Simulation summary

- silicon (space group C2/m), (1 1 0) facet, 13.9 Å thick hydrogen-passivated film: LDA ionization energy 4.7 eV
- SiO2 (space group P-1), neutral Si vacancy (site 1 of 2), 36-atom cell: LAK (remark: doubtful: differences from other cells or methods may come from unequal k-meshes, smearings or other settings) largest single-site spin moment (m_max) 0.866 μ_B
- MoW2O9 (space group P-3m1): GGA-PBE volume 14 Å3/atom
- HfZr2S6, V_S[0] (next to 1 Hf and 2 Zr) in a sheet, 27 atoms per supercell: GGA-PBE theoretical largest Eg near the Fermi energy 1.406 eV, theoretical gap between the highest occupied and lowest unoccupied levels 0.000 eV
- ordered MoS1.25Se0.75 (space group P3m1), W_Mo (site 1 of 4), sublattice concentration 1/12: GGA-PBE theoretical largest Eg near the Fermi energy 0.488 eV, theoretical gap between the highest occupied and lowest unoccupied levels 0.488 eV
- Pt3Pd3GeSi2 (space group P31m), neutral Si-on-Pd antisite, 27-atom cell, from the pure elements: optB88-vdW (remark: doubtful: it includes the strain energy of another functional's geometry) ΔEf 1.6 eV
- CoCu2 (space group Fm-3m), Ru_Co, 12.5% Ru doping: GGA-PBEsol (remark: doubtful: differences from other cells or methods may come from unequal k-meshes, smearings or other settings) total magnetic moment per cell 12.97 μ_B, largest single-site spin moment (m_max) 1.495 μ_B
- Cs3Sn2PbI9 (space group P-3m1): LDA (remark: doubtful: it includes the strain energy of another functional's geometry) formation energy per atom -1.2 eV per atom
- platinum, (0 0 1) facet, 5.9 Å slab: GGA-PBE (remark: doubtful: it includes the strain energy of another functional's geometry) surface energy 1.8 J/m²; vs experiment: Pt (Fm-3m): mean surface energy = 2.28 J/m² (solid at melting point)
- rubidium fluoride, (001) film, roughly 11 Å in thickness, outermost Rb sites occupied by K: HSE ionization energy 7.6 eV
- M'-type dysprosium tantalate: GGA-PBEsol (remark: not the ground state) net spin moment 0.8 μB/atom
- CSi7 (space group P1), Si_C[0], (001) biaxial strain ε = -0.75% (indexed on the ordered crystal's axes), 32 atoms per cell: GGA-PBEsol electronic density of states near the Fermi level (within about 0.4 eV) 0.079 states/eV per atom